Simulation summary

Cu2ZnSiO4 (space group C2/m), (010) surface, 7.0 Å film; HSE12; ionization energy 5.77 eV
K3InBr4 (potassium indium bromide) (space group #139), (100) facet, 6.5 Å film; r2SCAN+D3(BJ)-ATM; ionization energy 4.77 eV
ordered Na0.8Li0.2I (space group #71), (100) facet, 8.9 Å film; HSE12; ionization energy 6.60 eV
In4AlAs2Sb3 (space group #44), (100) facet, 4.4 Å film; r2SCAN; ionization energy 4.97 eV